HSE06-D3(BJ)//r2SCAN+rVV10 run on a-SiO₂ (4.1 OH/nm²), reaction O-H* + SiMe2(nBu)(NMe2) → O-SiMe2(nBu)* + HNMe2 (SiMe2(nBu)(NMe2) = butyl(dimethylamino)dimethylsilane), 1.45 nm² supercell (remark: r2SCAN+rVV10 missed its lab check on barriers; one patch of a glass that a learned potential made; the slab has a lower form) finished: E_a from the adsorbed state = 0.63 eV, energy of the transition state with respect to the separated reactants = -0.65 eV
HSE06-D3(BJ)//r2SCAN+rVV10 run on 2×1-reconstructed Si(001), otherwise H-terminated, reaction Si3H8(g) → SiH(SiH3)2* + H* (dissociative adsorption) at neighbouring atoms of two dimers in one row (bare Si and bare Si), 2.36 nm² surface cell (remark: r2SCAN+rVV10 missed its lab check on barriers; the saddle may be that of another motion) finished: activation barrier from the adsorbed state = 0.10 eV, E_TS − E(separated reactants) = -0.64 eV, reverse activation barrier E_a(rev) = 2.39 eV, overall barrier height, largest energy difference between any state and a later, higher one = 0.10 eV
r2SCAN+rVV10 run on Si(001)-(2×1):Cl surface with SB steps of the rebonded type, bare only at the reaction site, reaction Cl* + H* → HCl(g) (recombinative desorption) at two neighbouring rebonded atoms at a step's foot (Si-Cl and Ge-H), 4.73 nm² surface cell (remark: this method missed its lab check on barriers; the saddle may be that of another motion) finished: barrier height = 2.41 eV, reverse reaction barrier relative to the adsorbed product state = 0.06 eV, overall barrier height, largest energy difference between any state and a later, higher one, counting desorption = 2.82 eV